Computed values

compound  symmetry  case  theory  remark  result
Zn3Pt5  Cmmm  +2% uniaxial strain along [001]  DFT (PBEsol)  -  DOS within ~0.2 eV of EF 0.525 states/eV per atom; strain energy 2.345 meV per atom; uniaxial stress (+ tensile, − compressive) 2.963 GPa
Al3Sc2SiGe  P-1  P-1 order with 0% unlike pairs  DFT (PBEsol)  -  ΔHf -0.55 eV/atom
Ruddlesden-Popper Sr2TiO4  I4/mmm  +4.5% uniaxial strain along [110]  DFT (PBEsol)  doubtful  average electron effective mass 0.62 m0
C6H10O3  P32  at 2 GPa  HSE06+D3(BJ)  -  computed minimum direct band gap 6.267 eV
CdPb3SSe3  Imm2  -  DFT (PBEsol)  doubtful  average electron effective mass 0.17 m0
InPt4La2Si3  P-4m2  -  DFT (r2SCAN)  -  crystal density 10.80 g cm⁻³; mean nearest-neighbour distance 2.636 Å; unit-cell parameter a 4.335 Å; cell length c 10.29 Å; mean first-shell distance at the Si site 2.524 Å
Ir2ZnGe  Fm-3m  -  DFT (r2SCAN)  -  computed bandgap energy 0.00 eV
Al3PtIrMo3  R3  -  hybrid DFT (HSE06)  -  DOS within ~0.4 eV of EF 0.604 states/eV per atom
ZrBaGeO5  C2/c  -  DFT (r2SCAN)  -  average electron effective mass 0.56 m0
ordered Cd0.5Zn0.5Se  Pmc21  -  DFT (r2SCAN)  -  average electron effective mass 0.11 m0
Hf5ScN4  C2/m  -  DFT (r2SCAN)  -  mean atomic volume 13.8 A^3/atom
MnNb3  P4/nmm  -  HSE12  not the ground state  computed bandgap energy 0.00 eV
Ti2Rh2ZnCu  C2/m  -  DFT (PBEsol)  -  DOS within ~0.2 eV of EF 0.665 states/eV per atom
LaCuAg3Si2  Amm2  -  OFR2  -  DOS within ~0.2 eV of EF 0.339 states/eV per atom
AgCuTiF8  P3m1  at 4 GPa  PBEsol+DMFT  -  max. long-lived d moment (PM state) 0.981 μB; largest instantaneous d-shell magnetic moment 0.994 μB; mass enhancement m*/m 1.000
ZrNiGeAs  P4/nmm  -  r²SCAN-L  -  total magnetic moment per atom 0.07 μB/atom